AuPt6Fe (P4/mmm) was studied in r²SCAN + spin-orbit coupling, where its orbital moment of Fe for c-axis magnetisation equals 0.079 Bohr magnetons, its orbital moment of Au for c-axis magnetisation equals 0.000 Bohr magnetons, its μ_orb of Fe (spins ∥ a) equals 0.068 Bohr magnetons and its μ_orb of Au (spins ∥ a) equals -0.005 Bohr magnetons.
Within r²SCAN + spin-orbit coupling, Fe2BaAs2 (I4/mmm) is found to have an orbital moment μ_L of Fe with magnetisation parallel to [1 −1 0] of 0.070 Bohr magnetons and an orbital moment of Fe for c-axis magnetisation of 0.068 Bohr magnetons.
Within r²SCAN + spin-orbit coupling, AlInCo2Fe2Ti2 (P-4m2) is found to have a μ_orb of Fe (spins ∥ a) of 0.050 Bohr magnetons.
Within r²SCAN + spin-orbit coupling, Zr5TaFe4 (P4/mmm) is found to have an orbital moment of Ta for c-axis magnetisation of -0.028 Bohr magnetons and a μ_orb of Ta (spins ∥ a) of -0.008 Bohr magnetons.
Within r²SCAN + spin-orbit coupling, Mn3Fe (Pmmm) is found to have a μ_orb of Fe (spins ∥ a) of 0.043 Bohr magnetons and a μ_orb of Fe (spins ∥ b) of 0.041 Bohr magnetons.
Within r²SCAN + spin-orbit coupling, Ga4NiCo3 (P4/mmm) is found to have a μ_orb of Ni (spins ∥ b) of 0.006 Bohr magnetons.
GaCr4C2As (P-6m2) was studied in r²SCAN + spin-orbit coupling, where its orbital moment of Ga for c-axis magnetisation equals -0.002 Bohr magnetons, its orbital moment of As for c-axis magnetisation equals 0.006 Bohr magnetons and its μ_orb of Ga (spins ∥ a) equals 0.001 Bohr magnetons.
Ni3Fe (Cmmm) was studied in r²SCAN + spin-orbit coupling, where its orbital moment of Fe for c-axis magnetisation equals 0.051 Bohr magnetons and its μ_orb of Fe (spins ∥ b) equals 0.054 Bohr magnetons.
PtPd6Rh (P4/mmm) was studied in r²SCAN + spin-orbit coupling, where its orbital moment of Rh for c-axis magnetisation equals 0.123 Bohr magnetons, its orbital moment of Pt for c-axis magnetisation equals 0.126 Bohr magnetons, its μ_orb of Rh (spins ∥ a) equals 0.111 Bohr magnetons and its μ_orb of Pt (spins ∥ a) equals 0.127 Bohr magnetons.
Ta2Fe (I4/mmm) was studied in r²SCAN + spin-orbit coupling, where its orbital moment of Ta for c-axis magnetisation equals -0.045 Bohr magnetons and its μ_orb of Ta (spins ∥ a) equals -0.038 Bohr magnetons.
LaCo3Zn2 (P6/mmm) was studied in r²SCAN + spin-orbit coupling, where its orbital moment of La for c-axis magnetisation equals -0.012 Bohr magnetons, its orbital moment of Zn for c-axis magnetisation equals 0.000 Bohr magnetons, its μ_orb of La (spins ∥ a) equals -0.020 Bohr magnetons and its μ_orb of Zn (spins ∥ a) equals -0.002 Bohr magnetons.
La3MnAlS7 (P63) was studied in r²SCAN + spin-orbit coupling, where its orbital moment of Mn for c-axis magnetisation equals 0.007 Bohr magnetons and its μ_orb of Mn (spins ∥ a) equals 0.007 Bohr magnetons.
Within r²SCAN + spin-orbit coupling, Hf5MnRu4 (P4/mmm) is found to have an orbital moment of Mn for c-axis magnetisation of 0.015 Bohr magnetons.
EuBa3I8 (I4/mmm) was studied in r²SCAN + spin-orbit coupling, where its orbital moment of Eu for c-axis magnetisation equals 0.002 Bohr magnetons and its μ_orb of Eu (spins ∥ a) equals 0.002 Bohr magnetons.
Within r²SCAN + spin-orbit coupling, Ir2RhNiCo4 (P4/mmm) is found to have an orbital moment of Ni for c-axis magnetisation of -0.004 Bohr magnetons, an orbital moment of Rh for c-axis magnetisation of 0.086 Bohr magnetons, a μ_orb of Ni (spins ∥ a) of 0.049 Bohr magnetons and a μ_orb of Rh (spins ∥ a) of 0.064 Bohr magnetons.
Within r²SCAN + spin-orbit coupling, RuCr (Cmmm) is found to have an orbital moment of Cr for c-axis magnetisation of -0.003 Bohr magnetons and a μ_orb of Cr (spins ∥ b) of 0.004 Bohr magnetons.
Within r²SCAN + spin-orbit coupling, Pt9CrY2 (P4/mmm) is found to have an orbital moment of Cr for c-axis magnetisation of 0.087 Bohr magnetons and a μ_orb of Cr (spins ∥ b) of 0.082 Bohr magnetons.
Ni3Mn (Pmmn) was studied in r²SCAN + spin-orbit coupling, where its orbital moment of Mn for c-axis magnetisation equals 0.015 Bohr magnetons and its μ_orb of Mn (spins ∥ a) equals 0.014 Bohr magnetons.
Co3CrSc2 (P63/mmc) was studied in r²SCAN + spin-orbit coupling, where its orbital moment of Cr for c-axis magnetisation equals -0.019 Bohr magnetons, its μ_orb of Sc (spins ∥ a) equals -0.011 Bohr magnetons and its μ_orb of Cr (spins ∥ a) equals -0.013 Bohr magnetons.
Rh4NiLa2Sb3 (P-4m2) was studied in r²SCAN + spin-orbit coupling, where its orbital moment of La for c-axis magnetisation equals -0.005 Bohr magnetons and its μ_orb of La (spins ∥ a) equals -0.005 Bohr magnetons.
Within r²SCAN + spin-orbit coupling, Pt5VMg4 (P4/mmm) is found to have an orbital moment of V for c-axis magnetisation of 0.010 Bohr magnetons and a μ_orb of V (spins ∥ a) of 0.031 Bohr magnetons.
C6H14Cl2FeNO5 (P-1) was studied in r²SCAN + spin-orbit coupling, where its Fe orbital moment for magnetization along [0.46 1 −0.21] equals 0.027 Bohr magnetons and its Fe orbital moment for magnetization along [0.95 0.10 1] equals 0.021 Bohr magnetons.
Nb2VFe3 (R-3m) was studied in r²SCAN + spin-orbit coupling, where its orbital moment of Fe for c-axis magnetisation equals 0.039 Bohr magnetons.
K2FeAs2O8 (P-3) was studied in r²SCAN + spin-orbit coupling, where its Fe orbital moment for magnetization along [1 0.75 0.35] equals -0.001 Bohr magnetons and its Fe orbital moment for magnetization along [−0.29 1 −0.07] equals 0.015 Bohr magnetons.